Computed values

Au10Al2Bi (space group Fmmm, orthorhombic) | r²SCAN | color coordinate L*: 87 | CIELAB red-green coordinate a*: -1 | CIE b*: 7 | C* value in CIELAB color space: 7
SrPtBi2 (space group Cmcm) | r2SCAN+rVV10 | color coordinate L*: 73 | CIELAB red-green coordinate a*: 2 | CIE b*: 4 | C* value in CIELAB color space: 4
ScZrCuZn (space group F-43m) | r²SCAN | color coordinate L*: 72 | CIELAB red-green coordinate a*: 4 | CIE b*: 5 | C* value in CIELAB color space: 6
Sc4RuCu2Zn (space group R-3m, rhombohedral) | r²SCAN | color coordinate L*: 73 | CIELAB red-green coordinate a*: -2 | CIE b*: -2 | C* value in CIELAB color space: 3
ordered Mg0.125Zn0.875 (space group Fm-3m, cubic) | r²SCAN | color coordinate L*: 95 | CIELAB red-green coordinate a*: 1 | CIE b*: 4 | C* value in CIELAB color space: 4
ZrVSi (space group P4/nmm, tetragonal) | r²SCAN | color coordinate L*: 79 | CIELAB red-green coordinate a*: 1 | CIE b*: 1 | C* value in CIELAB color space: 2
BaPdSn3 (space group I4mm, tetragonal) | r²SCAN | color coordinate L*: 80 | CIELAB red-green coordinate a*: -2 | CIE b*: 2 | C* value in CIELAB color space: 3
CoPtTe4 (space group C2/m, monoclinic) | r2SCAN+rVV10 | color coordinate L*: 81 | CIELAB red-green coordinate a*: -3 | CIE b*: 3 | C* value in CIELAB color space: 4